CuAl3As2Te2 (P-4m2) by a fit to the RPA's screening (on r²SCAN's bands) → inverse screening length μ 1.18 Å⁻¹
wurtzite-derived Mg₂PN₃ by a fit to the RPA's screening (on r²SCAN's bands) → inverse screening length μ 1.40 Å⁻¹
MgPdF₆ (Fm3̄m) by a fit to the RPA's screening (on r²SCAN's bands) → inverse screening length μ 1.32 Å⁻¹
YAlSe₃ (Pm) by a fit to the RPA's screening (on r²SCAN's bands) → inverse screening length μ 1.18 Å⁻¹
K₂MgTe₂ (Ibam) by a fit to the RPA's screening (on r²SCAN's bands) → inverse screening length μ 1.08 Å⁻¹
CuGaSiSe₄ (I4̄) by a fit to the RPA's screening (on r²SCAN's bands) → inverse screening length μ 1.22 Å⁻¹
AsI₇ (P4̄2₁m) by a fit to the RPA's screening (on r²SCAN's bands) → inverse screening length μ 1.02 Å⁻¹
zinc-blende GeSi by a fit to the RPA's screening (on r²SCAN's bands) → inverse screening length μ 1.22 Å⁻¹